{"compound": "a-Al₂O₃ on a-InGaZn₄O₇", "system": "added N atom (bonded to 3 Al at 1.85 to 1.91 Å and 1 Zn at 2.04 Å; 2.4 Å into the amorphous Al2O3 from the interface) at an O vacancy with 2 N in place of 2 O beside it (charge 0; 1.3 Å into the amorphous Al2O3 from the interface) in a stack", "method": "PBEsol ΔSCF on HSE06 geometries", "remark": "atoms' shifts narrowly missed their lab check; one small model of the interface; includes a wider rearrangement of the stack; atoms move off their sites", "E_CL(N 1s) − E_VBM(a-InGaZn₄O₇) on a binding-energy scale calibrated to one measured line [eV]": 394.30}
{"compound": "bare (0001) face of beta-Si₃N₄", "system": "surface N atom (bonded to 3 Si; level with the surface's top heavy atom; one of 3 alike)", "method": "r2SCAN ΔSCF on r2SCAN+rVV10 geometries", "remark": "its lab check passed, but had no case like this; the surface is metastable, as it has a lower form", "N 1s core ionization energy (vacuum-level reference, calibrated using one measured peak) [eV]": 404.16, "nitrogen 1s core-electron binding energy shift (ΔCEBE) from the same level in the substrate [eV]": 1.52, "N 1s BE shift from the substrate line (initial-state part only) [eV]": 1.58, "relaxation contribution to the N 1s chemical shift with respect to the substrate peak [eV]": -0.06}
{"compound": "(101)-oriented α-cristobalite SiO₂ with a single-silanol surface concentration of 4.9 × 10¹⁴ cm⁻²", "system": "N atom (in C10H24MoN3; bonded to C and Mo; accepting an H bond from O; one of 2 alike) of the adsorbed product of the step O-H* + Mo(NtBu)2(NMe2)2 → O-Mo(NtBu)2(NMe2)* + HNMe2, coverage 0.61 per nm²", "method": "HSE06 ΔSCF on r2SCAN+rVV10 geometries", "remark": "its lab check passed, but had no case like this; the product may have lower forms", "N 1s core ionization energy (relative to the vacuum level of the surface with no adsorbate, calibrated using one experimental peak) [eV]": 402.90}
{"compound": "clean (010)-oriented NiSi surface (Pnma convention, b shorter than a and c)", "system": "N atom (bonded to 3 C and Al) of intact adsorbed AlH3(NMe3), coverage 0.89 per nm²", "method": "PBEsol ΔSCF on r2SCAN+rVV10 geometries", "remark": "its lab check passed, but had no case like this; the thin slab distorts; the surface is metastable, as it has a lower form; at best metastable, as a reacted form is lower; the hole is probably overscreened in this small cell", "BE(N 1s) relative to the Fermi edge with single-line experimental calibration [eV]": 402.13}
{"compound": "(1̄11)-oriented monoclinic HfO₂ after surface hydroxylation (2.3 × 10¹⁴ terminal and 2.3 × 10¹⁴ bridging OH groups/cm²)", "system": "N atom (in C3H8HfN; bonded to 2 C and Hf) of the adsorbed product of the step O-H* + (O)2Hf(NEtMe)2* → (O)3Hf(NEtMe)* + HNEtMe (earlier: Hf(NEtMe)4 binds at O-H and loses NEtMe as HNEtMe, then the grafted group loses NEtMe as HNEtMe to another O-H), coverage 0.76 per nm²", "method": "HSE06 ΔSCF on r2SCAN+rVV10 geometries", "remark": "its lab check passed, but had no case like this; the product may have lower forms", "N 1s core ionization energy (relative to the vacuum level of the surface with no adsorbate, calibrated using one experimental peak) [eV]": 402.91}
{"compound": "clean surface of InGaZnO₄ in the amorphous phase", "system": "N atom (bonded to 2 C and Si, and to In of the surface) of intact adsorbed SiH3(NiPr2), coverage 0.86 per nm²", "method": "PBEsol ΔSCF on r2SCAN+rVV10 geometries", "remark": "its lab check passed, but had no case like this; one small patch, and a learned potential made the glass; partly dissociated, with a bond stretched by over 18%; at best metastable, as a reacted form is lower; a bond of the surface opens", "N 1s core ionization energy (relative to the vacuum level of the surface with no adsorbate, calibrated using one experimental peak) [eV]": 404.74}
{"compound": "TaN(001)/a-SiO₂/TaN(001) stack with 4.0 extra O atoms per nm²", "system": "N atom (bonded to 6 Ta at 2.20 to 2.25 Å; 4.4 Å into the electrode from the electrode's outer plane) in a stack", "method": "r2SCAN ΔSCF", "remark": "atoms' shifts narrowly missed their lab check; one small model of the interface", "N 1s XPS peak position in binding energy (E_F = 0, calibrated to one measured peak) [eV]": 398.06, "relative N 1s binding energy (mean line inside the electrode set to zero) [eV]": 0.02}
{"compound": "pristine W(110)", "system": "N atom (bonded to 2 C and Hf, and to W of the surface; one of 3 alike) of intact adsorbed HfCp(NMe2)3, coverage 0.88 per nm²", "method": "RPBE ΔSCF on r2SCAN+rVV10 geometries", "remark": "its lab check passed, but had no case like this", "BE(N 1s) relative to the Fermi edge with single-line experimental calibration [eV]": 398.91}